compound  system  functional  remark  q$_{Bader}$(TS) summed over the atoms from the gas [e]  total QTAIM charge of the gas-derived atoms with the reaction products adsorbed [e]
(101) surface of α-cristobalite SiO$_2$ with a single-silanol density of 4.9 nm⁻²  etch step (*O)2HfF2 + HCl(g) → (*O)HfClF2···*OH (HCl adding across the Hf-O back bond; once the site has reacted with 1 HF; Hf in place of the reacting Si atom; the site also has a dative bond to *OH), in-plane cell area of 1.63 nm²  r2SCAN+rVV10  charges from the smooth valence density  -0.04  0.01
β-Si$_3$N$_4$(0001) with a mixed termination of 6.0 NH$_2$ nm⁻² and 6.0 NH nm⁻²  etch step (*N)2(*NH)TiF + H2O(g) → (*N)2TiF(OH)···*NH2 (H2O adding across the Ti-N back bond (to *NH); Ti in place of the reacting Si atom), in-plane cell area of 1.50 nm²  r2SCAN+rVV10  charges from the smooth valence density  -0.08  -0.14